Computed values

reaction Ti(N(CH3)2)3(Cp)* + H* → Ti(N(CH3)2)2(Cp)* + HN(CH3)2* on Si/Ti-terminated C54-TiSi2(131) (axes a < b < c) | harmonic transition-state theory on optB88-vdW//rev-vdW-DF2 (remark: the same calculation in rev-vdW-DF2 missed its lab check on barriers; an adsorbate's ring lies on the surface, and has nearly left its metal; only an estimate, as no saddle converged) | log10 of the forward rate constant in s⁻¹ (200 °C, per site at unit coverages): 1.3 | log10 of the forward rate constant in s⁻¹ (300 °C, per site at unit coverages): 3.3 | log10 of the forward rate constant in s⁻¹ (400 °C, per site at unit coverages): 4.7
a-In–Ga–Zn–O with cation ratio In:Ga:Zn = 5:1:6, O atom (bonded to 2 In and 2 Zn; 2.66 Å from the defect) at interstitial H (charge -1; as H on metal; nearest metals Zn at 1.6 Å, In at 2.6 Å, Zn at 2.7 Å, Ga at 3.1 Å and Zn at 3.1 Å) | DFT-r2SCAN (remark: not checked against measurements; a learned potential made the glass; usually not the lowest form at this charge; includes a lasting rearrangement of the glass; without the cell's charged background, about 0.2 eV higher per unit of positive charge; with the core hole its sign may differ) | initial-state O 1s binding-energy shift (relative to its element's mean in the defect-free film): -0.27 eV | initial-state O 1s binding-energy shift (relative to the same atom without the defect): 0.06 eV
Ti2AlC (P63/mmc), Cl trapped at a vacancy of Al | RPBE on rescaled r2SCAN geometries (remark: not checked against measurements) | log10 of the vacancies per host atom needed to trap half of the Cl (100 °C): -48.0 | log10 of the vacancies per host atom needed to trap half of the Cl (400 °C): -27.3 | log10 of the vacancies per host atom needed to trap half of the Cl (800 °C): -17.7
amorphous HfO2 with 6.7 OH per nm², C atom (bonded to H and 2 C; one of 4 alike) of intact adsorbed benzotriazole, coverage 0.84 per nm² | r2SCAN ΔSCF on r2SCAN+rVV10 geometries (remark: not checked against measurements; one small patch, and a learned potential made the glass) | core-level C 1s binding-energy shift (relative to C bonded to H and 2 C in gaseous benzotriazole, a mean over 4 such atoms): -0.77 eV | initial-state part of the C 1s shift (relative to C bonded to H and 2 C in gaseous benzotriazole, a mean over 4 such atoms): 0.43 eV | final-state (screening) part of the C 1s shift (relative to C bonded to H and 2 C in gaseous benzotriazole, a mean over 4 such atoms): -1.20 eV
F-covered AlN(0001) having three F atoms for each four uppermost Al, ligand transfer F* + Hacac → acac* + HF, which hands acac to a top Al atom (originally bonded to 3 N and 3 F), 1.33 nm^2 surface supercell | ωB97M-V//r2SCAN+rVV10 (remark: not checked against measurements; the polar slab has an unscreened field) | adsorption energy before reaction (negative if bound): -3.74 eV | reaction energy (from the separated reactants to the adsorbed products, before desorption): -3.60 eV | reaction energy (from the separated reactants to the separated products, in the surface's lowest form found): -2.20 eV
tetragonal Ru₂Al₃ (#139), Nb_Al, lowest-energy inequivalent site | DFT-r2SCAN (remark: not checked against measurements) | solution energy (against bulk Nb and bulk Al): 0.10 eV
zinc-blende GaSb (F-43m), interstitial Li, with the pure elements as reservoirs | r2SCAN+rVV10 with HSE06 band edges (remark: an unsure finite-size correction; a lower state may be missing; not checked against measurements) | formation energy with Fermi level in mid gap: -0.41 eV | most stable charge with Fermi level in mid gap: 1 e
the reaction MoCl4* + H* → MoCl3* + HCl* on Si-terminated Mo5Si3(110) | RPBE//rev-vdW-DF2 (remark: this method puts whole depositions too far uphill; a bond is so stretched that an adsorbate may be little more than its pieces) | reaction energy (each species adsorbed separately): 0.26 eV
amorphous In-Ga-O with In:Ga = 1:5, O atom (neighbours Ga at 1.77 Å (which has 4 O), Ga at 1.82 Å (3 O); 2.96 Å from the defect) at an O vacancy (charge 0; the missing O was bonded to 3 Ga; nearest metals Ga at 1.5 Å, Ga at 1.5 Å, Ga at 3.4 Å, Ga at 3.7 Å and Ga at 3.7 Å), spectral broadening 1 eV, measured ZnO peak used as the energy calibration standard | r2SCAN with half a core hole (remark: not checked against measurements; a learned potential made the glass; includes a lasting rearrangement of the glass) | peak cross-section of the O K-edge absorption (1st of 5 peaks): 0.80 Mb | peak cross-section of the O K-edge absorption (2nd of 5 peaks): 0.78 Mb | peak cross-section of the O K-edge absorption (3rd of 5 peaks): 0.86 Mb | peak cross-section of the O K-edge absorption (4th of 5 peaks): 0.70 Mb | peak cross-section of the O K-edge absorption (5th of 5 peaks): 0.57 Mb
O-substituted AlN (P63mc, N-site dopant fraction 1.39%, dopant density 6.7×10²⁰ cm⁻³), periodic neutral impurities, r2SCAN lattice of the undoped host, spin-orbit coupling neglected | DFT-r2SCAN (remark: not checked against measurements; one dopant per cell can't show mixed charge states) | number of free electrons per dopant: 1
otherwise H-covered Si(001)-2×1, band of the symmetric Si-H stretch of SiH3 bonded to Si (one mode per cell) at the reacting site after the step Si2H6(g) → SiH3* + SiH3* (at the two atoms of one dimer (bare Si and bare C)), 2.4 nm² cell | r2SCAN+rVV10 (remark: the product may have lower forms) | mean length of the stretching bonds: 1.488 Å | Cartesian force constant between the bond's two atoms (along the bond): 16.3 eV/Å²
ZB GaAs, Cr_Ga, charge q = 0, 2S = 3 | DFT-HSE06 (remark: rough, as its electronic state depends on the k-points; rough, as an atom is too loosely held to be harmonic) | on-site force constant of Cr (softest direction): 9.1 eV/Å² | on-site force constant of Cr (intermediate direction): 9.1 eV/Å² | on-site force constant of Cr (stiffest direction): 10.4 eV/Å²